[HISS] (101)-oriented tetragonal La-In compound La5In3 surface (I4/mcm), 5.5 Å film: calculated VBM–CBM gap = 0.00 eV
[SCAN0] monoclinic barium calcium gallium phosphide (Ba2CaGa2P4) (C2/m): calculated VBM–CBM gap = 1.74 eV
[HSE] (110)-oriented monoclinic Mn-Fe compound Mn3Fe4 surface (C2/m), 11.4 Å film: calculated VBM–CBM gap = 0.00 eV
[HISS] (10-10)-oriented hexagonal Y-Pt-Sn compound YPt2Sn surface (P6_3/mmc), 7.8 Å film: calculated VBM–CBM gap = 0.00 eV
[LDA] monoclinic lead oxide (PbO2) (C2/m), (001) slab, 8.4 Å film: calculated VBM–CBM gap = 0.26 eV; vs measured: bulk PbO2 (β, P42/mnm): optical gap = 1.7 eV
[LDA] trigonal barium rhodium bismuth oxide (BaRhBiO6) (P312), (11-20) slab, 5.4 Å film: calculated VBM–CBM gap = 0.32 eV
[HISS] rhombohedral yttrium bromide (YBr3) (R-3): calculated VBM–CBM gap = 5.57 eV
[HSE] orthorhombic titanium hafnium niobium oxide (TiHf2NbO8) (Cmmm): calculated VBM–CBM gap = 1.85 eV